Simulation summary

crystal, space group, system, theory, calculated smallest direct gap [eV]
Ga5Al3Te3Se5, P3m1, +1.2% shear strain between [11-20] and [1-100], rev-vdW-DF2, 0.382